Relaxed structures from a DFT study of the Si vacancy on Si/W-terminated C11b WSi2(110)

They can include metastable forms and reference structures, such as a clean host or a free molecule. Learned potentials proposed many of the starting structures, and made any amorphous part.

A slab (Si79W40), relaxed in r2SCAN with the first 48 atoms held:
119
Lattice="11.3134 -3.9252 0 2.1757 11.7757 0 0 0 24" pbc="T T F"
Si 9.057 -2.611 6.5
Si 6.771 -1.314 6.5
Si 11.285 -1.314 6.5
W 0 0 6.5
W 4.514 0 6.5
W 9.029 0 6.5
Si 2.258 1.314 6.5
Si 6.773 1.314 6.5
Si 11.287 1.314 6.5
Si 4.486 2.611 6.5
Si 9.001 2.611 6.5
W 2.23 3.925 6.5
W 6.745 3.925 6.5
W 11.259 3.925 6.5
Si 4.489 5.24 6.5
Si 9.003 5.24 6.5
Si 2.202 6.536 6.5
Si 6.716 6.536 6.5
Si 11.231 6.536 6.5
W 4.46 7.85 6.5
W 8.975 7.85 6.5
Si 2.204 9.165 6.5
Si 6.718 9.165 6.5
Si 4.432 10.461 6.5
W 5.657 -1.963 8.771
W 10.171 -1.963 8.771
Si 3.401 -0.648 8.771
Si 7.915 -0.648 8.771
Si 1.114 0.648 8.771
Si 5.628 0.648 8.771
Si 10.143 0.648 8.771
W 3.372 1.963 8.771
W 7.887 1.963 8.771
Si 1.116 3.277 8.771
Si 5.631 3.277 8.771
Si 10.145 3.277 8.771
Si 3.344 4.574 8.771
Si 7.859 4.574 8.771
Si 12.373 4.574 8.771
W 1.088 5.888 8.771
W 5.602 5.888 8.771
W 10.117 5.888 8.771
Si 3.346 7.202 8.771
Si 7.861 7.202 8.771
Si 12.375 7.202 8.771
Si 5.574 8.499 8.771
Si 10.089 8.499 8.771
W 3.318 9.813 8.771
Si 9.051 -2.614 11.043
Si 6.776 -1.311 11.042
W 0.005 0.003 11.034
W 4.516 -0.008 11.024
W 9.027 0.002 11.023
Si 2.25 1.31 11.041
Si 6.762 1.311 11.042
Si 11.28 1.308 11.043
Si 9.009 2.619 11.041
W 2.224 3.931 11.024
W 6.749 3.928 11.017
W 11.261 3.926 11.023
Si 4.48 5.231 11.042
Si 9 5.238 11.04
Si 2.208 6.539 11.042
Si 6.727 6.54 11.041
Si 11.242 6.543 11.047
W 4.461 7.848 11.023
W 8.977 7.852 11.023
Si 2.198 9.161 11.043
Si 6.709 9.162 11.043
Si 11.295 -1.309 11.051
Si 4.49 2.613 11.055
Si 4.441 10.467 11.051
W 3.398 1.977 13.23
W 5.649 -1.961 13.275
W 10.155 -1.948 13.273
Si 7.899 -0.645 13.321
Si 5.618 0.652 13.338
Si 10.142 0.656 13.326
W 7.889 1.969 13.267
Si 5.624 3.273 13.323
Si 10.146 3.28 13.329
Si 3.342 4.563 13.338
Si 7.871 4.581 13.316
Si 12.385 4.572 13.329
W 1.085 5.88 13.275
W 5.609 5.887 13.267
W 10.128 5.894 13.276
Si 3.341 7.187 13.321
Si 7.864 7.201 13.329
Si 12.392 7.212 13.349
Si 5.58 8.495 13.326
Si 10.093 8.509 13.329
W 3.323 9.792 13.273
Si 3.373 -0.626 13.36
Si 1.135 0.66 13.362
Si 1.122 3.242 13.361
W 8.988 0.021 15.449
W 6.751 3.929 15.436
W 4.459 7.805 15.449
W 0.036 0.021 15.481
W 4.461 0.004 15.484
W 2.207 3.876 15.484
W 11.281 3.928 15.456
W 8.988 7.868 15.455
Si 9.079 -2.576 15.611
Si 6.689 -1.276 15.594
Si 11.213 -1.286 15.646
Si 11.274 1.324 15.597
Si 6.766 1.355 15.598
Si 4.451 2.59 15.594
Si 8.97 2.611 15.607
Si 4.521 5.213 15.598
Si 9.051 5.267 15.611
Si 2.194 6.446 15.595
Si 6.702 6.509 15.607
Si 11.258 6.552 15.599
Si 6.72 9.149 15.597
Si 2.246 9.167 15.612
Si 4.421 10.385 15.646

A slab (Si79W40), relaxed in r2SCAN with the first 48 atoms held:
119
Lattice="11.3134 -3.9252 0 2.1757 11.7757 0 0 0 24" pbc="T T F"
Si 9.057 -2.611 6.5
Si 6.771 -1.314 6.5
Si 11.285 -1.314 6.5
W 0 0 6.5
W 4.514 0 6.5
W 9.029 0 6.5
Si 2.258 1.314 6.5
Si 6.773 1.314 6.5
Si 11.287 1.314 6.5
Si 4.486 2.611 6.5
Si 9.001 2.611 6.5
W 2.23 3.925 6.5
W 6.745 3.925 6.5
W 11.259 3.925 6.5
Si 4.489 5.24 6.5
Si 9.003 5.24 6.5
Si 2.202 6.536 6.5
Si 6.716 6.536 6.5
Si 11.231 6.536 6.5
W 4.46 7.85 6.5
W 8.975 7.85 6.5
Si 2.204 9.165 6.5
Si 6.718 9.165 6.5
Si 4.432 10.461 6.5
W 5.657 -1.963 8.771
W 10.171 -1.963 8.771
Si 3.401 -0.648 8.771
Si 7.915 -0.648 8.771
Si 1.114 0.648 8.771
Si 5.628 0.648 8.771
Si 10.143 0.648 8.771
W 3.372 1.963 8.771
W 7.887 1.963 8.771
Si 1.116 3.277 8.771
Si 5.631 3.277 8.771
Si 10.145 3.277 8.771
Si 3.344 4.574 8.771
Si 7.859 4.574 8.771
Si 12.373 4.574 8.771
W 1.088 5.888 8.771
W 5.602 5.888 8.771
W 10.117 5.888 8.771
Si 3.346 7.202 8.771
Si 7.861 7.202 8.771
Si 12.375 7.202 8.771
Si 5.574 8.499 8.771
Si 10.089 8.499 8.771
W 3.318 9.813 8.771
Si 9.052 -2.616 11.038
Si 6.778 -1.309 11.037
W 0.006 0.003 11.029
W 4.517 -0.005 11.032
W 9.029 0 11.017
Si 11.28 1.309 11.037
Si 9.006 2.616 11.038
W 2.228 3.93 11.032
W 6.739 3.922 11.029
W 11.258 3.927 11.014
Si 8.991 5.233 11.033
Si 2.21 6.54 11.037
Si 6.723 6.538 11.038
Si 11.243 6.543 11.033
W 8.976 7.848 11.014
W 4.46 7.85 11.017
Si 2.197 9.163 11.038
Si 6.71 9.161 11.037
Si 11.3 -1.31 11.053
Si 2.254 1.312 11.077
Si 6.758 1.31 11.053
Si 4.49 2.613 11.076
Si 4.478 5.228 11.053
Si 4.443 10.472 11.053
W 10.117 5.888 13.242
W 10.158 -1.957 13.267
Si 7.908 -0.653 13.314
Si 10.15 0.653 13.314
W 3.372 1.963 13.283
W 7.9 1.957 13.267
W 12.391 1.981 13.256
Si 10.137 3.279 13.318
Si 7.857 4.573 13.317
Si 12.375 4.582 13.318
W 5.604 5.902 13.267
Si 3.339 7.198 13.314
Si 7.859 7.194 13.318
Si 12.377 7.203 13.317
Si 5.582 8.503 13.314
Si 10.097 8.496 13.318
W 3.317 9.798 13.267
W 7.843 9.795 13.256
Si 3.395 -0.645 13.368
Si 1.128 0.656 13.39
Si 5.628 0.655 13.368
Si 1.116 3.27 13.368
Si 5.617 3.269 13.39
Si 3.35 4.57 13.368
W 9.029 0 15.44
W 4.46 7.85 15.44
W 4.578 -0.109 15.499
W 11.246 3.948 15.45
W 2.166 4.035 15.499
W 6.79 3.952 15.474
Si 8.995 5.235 15.548
Si 11.238 6.54 15.548
W 8.988 7.827 15.45
W 13.444 7.824 15.474
Si 9.063 -2.576 15.596
Si 11.277 -1.356 15.631
Si 6.796 -1.337 15.571
Si 11.262 1.337 15.571
Si 6.782 1.356 15.631
Si 8.995 2.576 15.596
Si 4.529 5.226 15.63
Si 6.683 6.549 15.596
Si 2.195 6.57 15.571
Si 6.726 9.132 15.571
Si 2.237 9.152 15.596
Si 4.392 10.474 15.631
Si 3.37 1.962 15.945
